DFT results

| Formula | Space group | System | Functional | Remark | Result |
|---|---|---|---|---|---|
| In₄GaAl₂P₇ | Imm2 | neutral V_{Al} defect (site 1 of 2), 28-site supercell | PBEsol | doubtful | net spin magnetisation per cell 0.493 μB; highest spin moment of any atom 0.061 μB |
| Ba2ZnO3 | C2/c | As substituting for O (site 1 of 4), 1 in 12 | rMGGAC | doubtful: the moment doesn't fit the electron count, so bands are partly filled on this k-mesh | net spin magnetisation per cell 0.506 μB; highest spin moment of any atom 0.180 μB |
| Cs2US4 | I4/mmm | V substituting for U, 1 in 5 | HSE06 | - | net spin magnetisation per cell 1 μB; highest spin moment of any atom 0.312 μB |
| ordered In₀.₂₅Ga₀.₇₅N | P3m1 | neutral V_{Ga} defect (site 1 of 6), 48-site supercell | vdW-DF-C09 | doubtful: the moment doesn't fit the electron count, so bands are partly filled on this k-mesh | net spin magnetisation per cell 2.834 μB; highest spin moment of any atom 0.582 μB |
| Ba₇F₁₂Cl₂ | P-6 | Se_{Cl} defect (18-fold site), 1-in-4 replacement | r²SCAN | - | net spin magnetisation per cell 1 μB |
| ilmenite-type SnCaO<sub>3</sub> | - | Re at the Sn position, 1 of 8 replaced | TASK | - | net spin magnetisation per cell 3 μB; highest spin moment of any atom 2.698 μB |
| double perovskite Ba₂MgTeO₆ | - | Ta_{Te} defect, 1-in-4 replacement | r²SCAN | doubtful | net spin magnetisation per cell 0.329 μB; highest spin moment of any atom 0.029 μB |
| 2H-molybdenum disulfide | - | Li_{Mo} defect, 1-in-8 replacement | LDA | doubtful | net spin magnetisation per cell 0.364 μB; highest spin moment of any atom 0.072 μB |
| Ca₂HgBr₆ | C2/m | neutral V_{Ca} defect, 27-site supercell | PBEsol+SOC | - | net spin magnetisation per cell 1.964 μB; highest spin moment of any atom 0.308 μB; largest absolute orbital contribution to an atom's magnetic moment 0.026 μB |
| t-hafnium oxide | - | Co_{Hf} defect, dopant: Co, 25% | r²SCAN+rVV10 | - | net spin magnetisation per cell 5 μB; highest spin moment of any atom 3.239 μB |
| davemaoite (calcium metasilicate) | Pm-3m | Ir_{Ca} defect, 1-in-7 replacement | r²SCAN | - | net spin magnetisation per cell 3.001 μB; highest spin moment of any atom 2.463 μB |
| Sr₃PbTe₄ | Pmmm | neutral Hᵢ defect, 32-site supercell | BEEF-vdW | - | net spin magnetisation per cell 1 μB; highest spin moment of any atom 0.183 μB |